Calculated properties

We ran harmonic transition-state theory on RPBE//rev-vdW-DF2 on Ni(PF3)4* ⟶ Ni(PF3)3* + PF3* on Ni/Si-terminated NiSi(111) with a N(CH3)2 areal density of 2.6 per nm² (1.54 nm² surface supercell) (remark: no saddle was found on the path; may be too fast, as any rise to the separated fragments isn't counted) and found that its common logarithm of the reaction probability per surface collision from the gas phase at 300 °C, layer blocking not included is -19.9.

We ran PBEsol ΔSCF on HSE06 geometries on a Hf atom (bonded to 7 O at 1.96 to 2.43 Å; 1.9 Å from the defect's centre; 4.8 Å into the amorphous HfO2 from the interface) at an O vacancy (charge +2; 3.7 Å into the amorphous HfO2 from the interface) in a stack of a-HfO2/a-InGaZn4O7 stack (remark: atoms' shifts narrowly missed their lab check; one small model of the interface; includes a wider rearrangement of the stack; atoms move off their sites; the defect has rebonded away from its first site; the frozen core made Hf's shifts 21% too large in test molecules) and found that its ΔBE (Hf 4f, same atom, with defect minus without) is 0.41 eV, its Hf 4f ΔBE, initial-state part (with defect minus without, same atom) is 0.41 eV and its ΔE_B^final(Hf 4f), screening term only, vs. the same atom without the defect is 0.00 eV.

When one triplet O2 molecule in vitreous As2Se3 is calculated with r2SCAN on r2SCAN+rVV10 geometries (remark: not checked against measurements; a learned potential made the glass; the search can miss sites where the gas takes an electron or reacts; in some cells a lower path may be missing, or the top is approximate, as no saddle converged, or what the saddle joins is unconfirmed, or the barrier is only a lower bound for its path, or one of the path's saddles is unconfirmed, so the barrier may be too low), the overall permeation barrier along the optimal minimum-energy path (MEP) through the glass, referenced to the isolated gas species (5-cell median) is 0.92 eV and the activation energy for diffusion, from the most stable site to the top of the easiest path through the glass (median of 5 cells) is 0.87 eV.

We ran r2SCAN on HSE06 geometries on the O-Si pair (O_As–Si_As) in zinc-blende GaAs (#216) (charge -1, spin 1/2, about C1 symmetry, nucleus: O with 3 Ga at 1.98 to 2.04 Å, part of the defect, 3.05 Å from the atom with the most spin) (remark: this charge is never the stable one) and found that its ¹⁷O quadrupole coupling constant is 6.78 MHz and its site spin magnetisation (Voronoi-cell integration) is 0.083 electrons.

When Nb diffusing by the vacancy mechanism in Mo3Si (molybdenum silicide) (#223) (Mo-site substitutional–vacancy pair, vacancy also on the Mo site) is calculated with PBEsol on r2SCAN geometries (remark: not checked against measurements; activation energies built on it missed their lab check), the migration energy along [100] is 3.33 eV, the upper bound on the migration barrier for three-dimensional diffusion is 3.43 eV and the maximum saddle-point energy of the dopant-moving jumps, with the lowest dopant–vacancy pair as zero is 0.73 eV.

We ran r2SCAN + T-matrix on a Ge atom occupying a Be lattice site (Ge_Be) in wurtzite BeO (neutral charge state) (remark: not checked against measurements) and found that its lowest frequency of resonant phonon scattering, identified from phase shifts, sharp or broad is 2.9 THz.

We ran rev-vdW-DF2//r2SCAN+rVV10 on the Rh(100) surface carrying 20.9 adsorbed hydrogen atoms per nm², with no termination before adsorption (surface unit cell of 1.15 nm²) (remark: r2SCAN+rVV10 missed its lab check on level shifts; r2SCAN+rVV10's magnetism here may be an artefact) and found that its work function is 5.53 eV and its Φ(modified) − Φ(unmodified) is 0.15 eV.

When Cl⁻-mediated splitting of TaO(OH)2-OTaO(OH)2 (Ta2O5 model cluster) at its Ta–O bond under aqueous conditions (explicit solvation by 3 extra H2O, etchant conc. 1 M, alternate mechanism to the lowest found, via initial addition of the new ligand to the metal) is calculated with ωB97M-V/C-PCM//B3LYP-D4 (remark: this method missed its lab check; the metal has fewer neighbors than in many solids, so may react far more easily than its film; the metal may hold too few waters; ωB97M-V's barriers on metals are below measured ones; forms with a further bridge, which can be much lower, were left out), the Δ‡G at 25 °C (greatest increase from the reactants or any preceding local minimum) is 77.5 kJ mol⁻¹.

We ran DFT (r2SCAN) on a Si dangling bond (backed by three N) with added H near the interface of Si3N4 on the polar faces of Al0.25Ga0.75N (5.1 Å into the amorphous Si3N4 from interface 2, the N face, (000-1), of Al0.25Ga0.75N against Si3N4) (remark: one site in one model; a lower structure may be missing; not checked against measurements) and found that its defect passivation energy with a reservoir of H2 molecules and a mid-gap Fermi level in Al0.25Ga0.75N (negative for an exothermic reaction) is -1.69 eV.

When a Si atom (bonded to 3 C at 1.88 Å and 1 Si at 2.15 Å; bonded to the added Si; 6.8 Å into the 4H-SiC from the interface) at Si on C's site (charge 0; 6.8 Å into the 4H-SiC from the interface) in a stack of SiO2 on 4H-SiC(11-20) is calculated with r2SCAN ΔSCF on HSE06 geometries (remark: atoms' shifts narrowly missed their lab check; one small model of the interface; the frozen core made Si's shifts 12% too large in test molecules), the ΔBE(Si 2p) vs. the interior average of defect-free 4H-SiC is -0.70 eV.

We ran ωB97M-V/SMD//B3LYP-D4 on the second reaction intermediate in the oxidation of the In–P bond of an In(OH)2(H2O)-PH2 cluster (model of InP) by H2O2 in water (4 further explicit waters, etchant at 1 mol/L, multistep oxidation; at this point: with the bond whole and no new group other than water on the metal after the oxidant has split) and found that its Wiberg bond order between the central In and the leaving P is 0.51, its IAO partial charge of the central In is 1.45 e and its charge of the departing P atom in the intrinsic atomic orbital basis is 0.75 e.

When a Ta atom occupying a Si lattice site (Ta_Si) in Si2CN4 (#41) is calculated with G0W0 from r2SCAN + r2SCAN relaxation energies (remark: spin-orbit coupling matters here, and is left out; less sure for a partly filled d or f shell; the host's gap may be too narrow; not converged with the cell's size; not checked against measurements), the charge-state transition level (+/0) referenced to the VBM is 3.77 eV and the charge-state transition level (0/-) referenced to the VBM is 4.67 eV.